Mg₃PCl₃ (space group Pm-3m, No. 221) | PET-OMat-S (machine-learned potential) | formation energy: -1.49 eV atom⁻¹
Pb₂SiC₃ (space group P3m1, No. 156) | DFT (r2SCAN) | formation energy: 1.14 eV atom⁻¹